Computed values

HISS run on Zr2TaGe2 in P4/mbm, tetragonal finished: N(E) within ~0.2 eV of E_F = 0.295 states/eV per atom
DFT (r2SCAN) run on Ca2Zn3In(010) surface in Cm, monoclinic, t_film = 6.8 Å finished: N(E) within ~0.2 eV of E_F = 0.512 states/eV per atom
r2SCAN+rVV10 run on TiPd3 in I4/mmm, tetragonal finished: N(E) within ~0.2 eV of E_F = 0.462 states/eV per atom, avg. Fermi velocity v_F = 3.877 10⁵ m/s
DFT-PBEsol run on Co2PtNiCu4 in P3m1, (11-20) surface, 5.1 Å film finished: N(E) within ~0.2 eV of E_F = 1.003 states/eV per atom, spin polarization P close to the Fermi level = -61.28 %, max. atomic spin moment m_s = 1.836 μB
DFT (r2SCAN) run on Zr6Ga2Al, (10-10) film, about 13 Å thick (on the ordered crystal's own axes) finished: N(E) within ~0.2 eV of E_F = 1.333 states/eV per atom
rVV10 run on TaMoSe4 in Pm, monoclinic, 2D slab, 2 layers thick finished: N(E) within ~0.2 eV of E_F = 0.610 states/eV per atom
DFT (r2SCAN) run on LaNi2Si2 in P4/nmm, tetragonal finished: N(E) within ~0.2 eV of E_F = 0.601 states/eV per atom
DFT-PBEsol run on Ta2CN in P-6m2, (11-20) surface, 8.9 Å film finished: N(E) within ~0.2 eV of E_F = 0.525 states/eV per atom
PBEsol+SOC run on NiCu3(11-20) surface in P-6m2, hexagonal, t_film = 3.7 Å finished: N(E) within ~0.2 eV of E_F = 0.668 states/eV per atom, max. atomic spin moment m_s = 0.604 μB, largest absolute orbital contribution to an atom's magnetic moment = 0.083 μB
optB86b-vdW run on AuAgIn in I4mm finished: N(E) within ~0.2 eV of E_F = 0.305 states/eV per atom, avg. Fermi velocity v_F = 11.41 10⁵ m/s
vdW-DF-cx run on RhPd5(010) surface in Cmmm, orthorhombic, t_film = 17.4 Å finished: N(E) within ~0.2 eV of E_F = 2.106 states/eV per atom
DFT-PBEsol run on Y6Al2N(111) surface in Fm-3m, cubic, t_film = 11.0 Å finished: N(E) within ~0.2 eV of E_F = 1.055 states/eV per atom
DFT (r2SCAN) run on HfNb2MoC4(010) surface in C2/m, monoclinic, t_film = 6.3 Å finished: N(E) within ~0.2 eV of E_F = 0.397 states/eV per atom
DFT (LDA) run on HfTiMoCo(110) surface in F-43m, cubic, t_film = 8.8 Å finished: N(E) within ~0.2 eV of E_F = 1.202 states/eV per atom
WC run on Nb2WSi2 in P4/mbm, (100) surface, 13.1 Å film finished: N(E) within ~0.2 eV of E_F = 0.492 states/eV per atom
PBEsol+SOC run on MoCo8(001) surface in I4/mmm, tetragonal, t_film = 3.5 Å (remark: doubtful) finished: N(E) within ~0.2 eV of E_F = 1.532 states/eV per atom, max. atomic spin moment m_s = 1.458 μB, largest absolute orbital contribution to an atom's magnetic moment = 0.064 μB
DFT-PBEsol run on BaMg2AuAg(100) surface in I4mm, tetragonal, t_film = 6.7 Å finished: N(E) within ~0.2 eV of E_F = 0.512 states/eV per atom
BEEF-vdW run on Y4InSnC2(11-20) surface in P-6m2, hexagonal, t_film = 8.9 Å (remark: doubtful) finished: N(E) within ~0.2 eV of E_F = 0.562 states/eV per atom
DFT (r2SCAN) run on AuSn3Sb(010) surface in P21/c, monoclinic, t_film = 4.5 Å (remark: doubtful) finished: N(E) within ~0.2 eV of E_F = 0.297 states/eV per atom
WC run on ScPdGa in P-62m, hexagonal finished: N(E) within ~0.2 eV of E_F = 0.685 states/eV per atom
DFT (LDA) run on Mg2YCu2Ge2 in R-3m, (11-20) surface, 10.5 Å film finished: N(E) within ~0.2 eV of E_F = 0.330 states/eV per atom
hybrid DFT (HSE06) run on MgLa2Zn in P4/mmm, tetragonal finished: N(E) within ~0.2 eV of E_F = 0.666 states/eV per atom, avg. Fermi velocity v_F = 3.822 10⁵ m/s
DFT (r2SCAN) run on Sc2W2C3(001) surface in C2/m, monoclinic, t_film = 5.2 Å finished: N(E) within ~0.2 eV of E_F = 0.581 states/eV per atom
DFT-PBEsol run on RuCo2GeSi2(110) surface in P4mm, tetragonal, t_film = 8.1 Å finished: N(E) within ~0.2 eV of E_F = 0.596 states/eV per atom, spin polarization P close to the Fermi level = 6.64 %, max. atomic spin moment m_s = 0.124 μB
hybrid DFT (HSE06) run on V3W6Cr2, (110)-oriented film, with a thickness of about 8 Å, orientation given in the ordered crystal's own axes finished: N(E) within ~0.2 eV of E_F = 0.566 states/eV per atom
SCAN+rVV10 run on MgTiZn2, (110)-oriented film, ~9 Å thick finished: N(E) within ~0.2 eV of E_F = 0.704 states/eV per atom
TM run on MgNiSi in Pnma, (010) surface, 4.0 Å film finished: N(E) within ~0.2 eV of E_F = 0.499 states/eV per atom
DFT (r2SCAN) run on CuSO4 in P-42c, (101) surface, 11.8 Å film finished: N(E) within ~0.2 eV of E_F = 0.235 states/eV per atom, spin polarization P close to the Fermi level = 30.32 %, max. atomic spin moment m_s = 0.624 μB
DFT (r2SCAN) run on TaNi4Ga(100) surface in C2/m, monoclinic, t_film = 8.5 Å finished: N(E) within ~0.2 eV of E_F = 0.620 states/eV per atom
hybrid DFT (HSE06) run on TaPt5, (110)-oriented film, roughly 14 Å in thickness, a {311} face of the cubic parent, outermost platinum substituted with palladium finished: N(E) within ~0.2 eV of E_F = 0.420 states/eV per atom
DFT (r2SCAN) run on Mg3Hf2 in R-3m, (11-20) surface, 6.3 Å film finished: N(E) within ~0.2 eV of E_F = 0.686 states/eV per atom
DFT (r2SCAN) run on Ca4La2As3O2 in I4/mmm, (101) surface, 8.9 Å film finished: N(E) within ~0.2 eV of E_F = 0.496 states/eV per atom